Simulation summary

compound; symmetry; case; functional; remark; result
hydroxylated m-HfO2(-111) (2.3 terminal OH and 2.3 μ-OH per nm²); -; "band of the O-H stretch of hydrogen-bonded OH bonded to two Hf (the 2nd highest in wavenumber of 3 such; one mode per cell) at the reacting site after the step (O)2HfCl2* + H2O → (O)2HfCl(OH)* + HCl (earlier: HfCl4 binds at O-H and loses Cl as HCl, then the grafted group loses Cl as HCl to another O-H), 1.3 nm² per periodic cell"; rev-vdW-DF2; "such values missed their lab check in r2SCAN+rVV10; the product may have lower forms"; harmonic vibrational wavenumber ν̃ 2978 cm^-1
Cl-passivated Si(001)-2×1; -; band of the Ge-Cl stretch of Cl bonded to Ge (one mode per cell) at the reacting site before the step SiCl2(g) + Cl* → SiCl3* (at a surface Ge atom next to Ge), 2.4 nm² per periodic cell; r2SCAN+rVV10; -; harmonic vibrational wavenumber ν̃ 405 cm^-1
H-passivated Si0.5Ge0.5(100)-2×1 surface with one H atom per dimer atom; -; band of the antisymmetric C-H stretch of CH3 bonded to Si (6 modes per cell) at the reacting site after the step Si-H* + SiMe3(NMe2) → Si-SiMe3* + HNMe2, 1.2 nm² per periodic cell; DFT-PBEsol; "one random arrangement of the alloy; the product may have lower forms"; intensity-weighted average harmonic wavenumber 3033 cm^-1
β-trisilicon tetranitride; -; P(Si)-P(Si) pair, charge 0, Cs symmetry, local vibrational mode: the highest of 4, mainly a stretch of N-P; PBEsol at r2SCAN's lattice; -; ω_harm 1235 cm^-1
hydroxylated α-Al2O3(0001) with a bridging OH density of 15.3 nm⁻²; -; band of the antisymmetric deformation of CH3 bonded to O (6 modes per cell) at the reacting site after the step O-H* + Hf(OMe)4 → O-Hf(OMe)3* + MeOH, 1.4 nm² per periodic cell; rev-vdW-DF2; "such values missed their lab check in r2SCAN+rVV10; the product may have lower forms"; intensity-weighted average harmonic wavenumber 1440 cm^-1
gaseous RuH3⁺; -; triplet, rearranged, cation of: ruthenium trihydride; ωB97X-D3(BJ); -; "harmonic normal-mode frequency no. 1 of 6 counted from the lowest 367 cm^-1; harmonic normal-mode frequency no. 2 of 6 counted from the lowest 737 cm^-1; harmonic normal-mode frequency no. 3 of 6 counted from the lowest 1102 cm^-1; harmonic normal-mode frequency no. 4 of 6 counted from the lowest 1879 cm^-1; harmonic normal-mode frequency no. 5 of 6 counted from the lowest 2210 cm^-1; harmonic normal-mode frequency no. 6 of 6 counted from the lowest 2760 cm^-1"
α-cristobalite SiO2(101) with a single-silanol density of 4.9 nm⁻²; -; "band of the antisymmetric deformation of CH3 bonded to O (mixed with the antisymmetric deformation of CH3 bonded to C; 2 modes per cell) at the reacting site after the step O-H* + Hf(MeCp)2Me(OMe) → O-Hf(MeCp)2(OMe)* + CH4, 1.6 nm² per periodic cell"; DFT-PBEsol; "such values missed their lab check in r2SCAN+rVV10; the product may have lower forms"; intensity-weighted average harmonic wavenumber 1424 cm^-1
wurtzite GaN; P63mc; Mn on Ga's site next to interstitial H, charge 0, C3v symmetry, local vibrational mode: the highest of 3, mainly a stretch of N-H; PBEsol at r2SCAN's lattice; -; ω_harm 3220 cm^-1
diamond (111) slab with every top-layer C capped by a single H; -; band of the C-H stretch of CH bonded to three C (one mode per cell) at the reacting site before the step C-H* + HfCl4 → C-HfCl3* + HCl, 0.9 nm² per periodic cell; DFT-PBEsol; -; harmonic vibrational wavenumber ν̃ 2860 cm^-1
4H-SiC(0001), with one OH on each top Si atom; -; band of the O-H stretch of hydrogen-bonded OH bonded to Si (one mode per cell) at the reacting site after the step O-H* + SiMe3(NMe2) → O-SiMe3* + HNMe2, 1.0 nm² cell; DFT-PBEsol; "an idealized termination; the product may have lower forms"; harmonic vibrational wavenumber ν̃ 3563 cm^-1
bare ruthenium (0001) substrate; -; "band of the bend of CH bonded to two C and Ru (mixed with the bend of NH bonded to C and Ru; C-C stretch of CH bonded to two C and Ru; the 7th highest in wavenumber of 7 such; 5 modes per cell) at the reacting site after the step aniline → NHPh* + H* (aniline dissociates at a bond to H), 1.0 nm² per periodic cell"; r2SCAN+rVV10; "such values missed their lab check in r2SCAN+rVV10; the product may have lower forms"; "intensity-weighted average harmonic wavenumber 789 cm^-1; harmonic wavenumber ν̃ of the deuterated analogue (D instead of H) 639 cm^-1"
gaseous HfH2F⁺; -; singlet, cation of: fluorodihydridohafnium; ωB97X-D3(BJ); -; "harmonic normal-mode frequency no. 1 of 6 counted from the lowest 448 cm^-1; harmonic normal-mode frequency no. 2 of 6 counted from the lowest 488 cm^-1; harmonic normal-mode frequency no. 3 of 6 counted from the lowest 626 cm^-1; harmonic normal-mode frequency no. 4 of 6 counted from the lowest 761 cm^-1; harmonic normal-mode frequency no. 5 of 6 counted from the lowest 1882 cm^-1; harmonic normal-mode frequency no. 6 of 6 counted from the lowest 1900 cm^-1"
HfZrO4; Pc; Si on Hf's site next to interstitial H, polar orthorhombic phase, Hf and Zr in alternate (001) planes, charge -1, C1 symmetry, local vibrational mode: the 2nd highest of 6, a bend or wag of H across its bond to Si; HSE06 at r2SCAN's lattice; -; ω_harm 955 cm^-1
gaseous AsHCl2; -; name: dichloroarsine; ωB97X-D3(BJ); -; "harmonic normal-mode frequency no. 1 of 6 counted from the lowest 162 cm^-1; harmonic normal-mode frequency no. 2 of 6 counted from the lowest 418 cm^-1; harmonic normal-mode frequency no. 3 of 6 counted from the lowest 433 cm^-1; harmonic normal-mode frequency no. 4 of 6 counted from the lowest 776 cm^-1; harmonic normal-mode frequency no. 5 of 6 counted from the lowest 806 cm^-1; harmonic normal-mode frequency no. 6 of 6 counted from the lowest 2240 cm^-1"
zinc monoxide; -; N(O)-Al(Zn) pair, charge 0, Cs symmetry, local vibrational mode: the 2nd highest of 9; PBEsol at r2SCAN's lattice; its lab check passed, but had no case like this; ω_harm 634 cm^-1
hydroxylated monoclinic ZrO2(-111), with 4.5 bridging OH per nm²; -; "band of the Si-O stretch of O bonded to Si and two Zr (mixed with the skeletal bend at Si bonded to three C and O; one mode per cell) at the reacting site after the step O-H* + SiMe3(NMe2) → O-SiMe3* + HNMe2, 1.3 nm² cell"; DFT-PBEsol; "such values missed their lab check in r2SCAN+rVV10; the product may have lower forms"; harmonic vibrational wavenumber ν̃ 867 cm^-1
Ge(111) with a full monolayer of H in on-top sites; -; band of the Ge-H stretch of GeH bonded to three Ge (one mode per cell) at the reacting site before the step Ge-H* + HfCl4 → Ge-HfCl3* + HCl, 1.2 nm² per periodic cell; r2SCAN+rVV10; -; "harmonic vibrational wavenumber ν̃ 2042 cm^-1; anharmonic wavenumber estimated from a Morse potential 1960 cm^-1; harmonic wavenumber ν̃ of the deuterated analogue (D instead of H) 1454 cm^-1"
AlN(10-10), with one NH2 on each top Al and one H on each top N; -; band of the N-H stretch of weakly hydrogen-bonded NH bonded to three Al (one mode per cell) at the reacting site before the step N-H* + MoO2Cl2 → N-MoO2Cl* + HCl, 0.9 nm² cell; rev-vdW-DF2; -; harmonic vibrational wavenumber ν̃ 3173 cm^-1
HfSiO4; I41/amd; P on Si's site next to a vacancy of Hf, charge -1, C1 symmetry, local vibrational mode: the highest of 2 found about its light atoms, mainly a stretch of O-P; HSE06 at r2SCAN's lattice; "its lab check passed, but had no case like this; further local modes may be missing; may lie within the host's longitudinal optical band"; ω_harm 1195 cm^-1
bare Cu(111); -; "band of the wag of CH2 bonded to C and S (mixed with the rock of CH3 bonded to C; one mode per cell) at the reacting site after the step EtSH → SEt* + H* (EtSH dissociates at a bond to H), 0.9 nm² cell"; r2SCAN+rVV10; "such values missed their lab check in r2SCAN+rVV10; the product may have lower forms"; "harmonic vibrational wavenumber ν̃ 1247 cm^-1; harmonic wavenumber ν̃ of the deuterated analogue (D instead of H) 992 cm^-1"
gaseous TiH3; -; name: titanium trihydride; ωB97X-D3(BJ); -; "harmonic normal-mode frequency no. 1 of 6 counted from the lowest 128 cm^-1; harmonic normal-mode frequency no. 2 of 6 counted from the lowest 646 cm^-1; harmonic normal-mode frequency no. 3 of 6 counted from the lowest 646 cm^-1; harmonic normal-mode frequency no. 4 of 6 counted from the lowest 1687 cm^-1; harmonic normal-mode frequency no. 5 of 6 counted from the lowest 1687 cm^-1; harmonic normal-mode frequency no. 6 of 6 counted from the lowest 1736 cm^-1"
gaseous PdCl2⁻; -; doublet, anion of: palladium dichloride; ωB97X-D3(BJ); -; "harmonic normal-mode frequency no. 1 of 4 counted from the lowest 97 cm^-1; harmonic normal-mode frequency no. 2 of 4 counted from the lowest 98 cm^-1; harmonic normal-mode frequency no. 3 of 4 counted from the lowest 271 cm^-1; harmonic normal-mode frequency no. 4 of 4 counted from the lowest 321 cm^-1"